Within r2SCAN, Ba2NiZn6 (P-3m1) is found to have an average volume per atom of 23.5 A^3/atom.
Cs4InCl5 (I4) was studied in r²SCAN+rVV10, where its average volume per atom equals 38.6 A^3/atom.
Within r2SCAN, LaIr2SnP (P4/nmm) is found to have an average volume per atom of 19.0 A^3/atom.
Within r²SCAN+rVV10, Rb2BaZn2S4 (C2/m) is found to have an average volume per atom of 28.1 A^3/atom.
CrNi9Ge2 (P4/mmm) was studied in r2SCAN, where its average volume per atom equals 11.0 A^3/atom.
Within r2SCAN, Ba3PtIn3 (C2/m) is found to have an average volume per atom of 35.1 A^3/atom.
Within r2SCAN, Na2YMoO4(PO4) (Ibca) is found to have an average volume per atom of 14.4 A^3/atom.
NaLiCaI4 (Imma) was studied in r²SCAN+rVV10, where its average volume per atom equals 36.3 A^3/atom.
Within r2SCAN, ZrPd4Pt3 (Immm) is found to have an average volume per atom of 15.6 A^3/atom.
Within r²SCAN+rVV10, PbCeAg2Cl8 (P2/m) is found to have an average volume per atom of 27.4 A^3/atom.
La5Si2Te2 (Cmce) was studied in r²SCAN+rVV10, where its average volume per atom equals 29.9 A^3/atom.
Within r2SCAN, Mg14NbGa (Amm2) is found to have an average volume per atom of 21.3 A^3/atom.
Y3PtAl5 (P-62m) was studied in r2SCAN, where its average volume per atom equals 20.6 A^3/atom.
Sc3HfGeSi7 (Pmm2) was studied in r2SCAN, where its average volume per atom equals 16.8 A^3/atom.
Within r2SCAN, Bi(SO4)(OH) (P21/c) is found to have an average volume per atom of 11.6 A^3/atom.
Fe3Ni12Ga (P4/mmm) was studied in r2SCAN, where its average volume per atom equals 10.9 A^3/atom.